DFT results

With ωB97M-V/SMD//B3LYP-D4, we obtain for the third transition state in the aqueous cleavage of the Ge-Si bond of Ge(SiH3)(OH)F-SiH3 (a cluster model of SiGe) by HF2⁻ (3 further explicit waters, etchant at 1 mol/L, associative path; at this point: 2 H transfers) an IAO-derived charge of the germanium center of 1.42 e and an IAO charge on the leaving Si of -0.10 e.

With ωB97M-V/SMD//B3LYP-D4, we obtain for the second transition state in the aqueous cleavage of the Ge-H bond of GeH2(GeH3)-H (a cluster model of germanium) by OH⁻ with N(CH3)4⁺ (3 further explicit waters, etchant at 1 mol/L, its parts already together, direct path with no adduct; at this point: H transfer) an IAO-derived charge of the germanium center of 0.68 e and an IAO charge on the leaving H of -0.50 e.

With ωB97M-V/SMD//B3LYP-D4, we obtain for transition state 2 of the aqueous-phase Ge(SiH₃)(OH)₂-SiH₃ + HF reaction (Ge–Si scission, cluster model of SiGe) (2 further explicit waters, etchant at 1 mol/L, direct path with no adduct; at this point: 2 H transfers) an IAO-derived charge of the germanium center of 1.37 e and an IAO charge on the leaving Si of -0.16 e.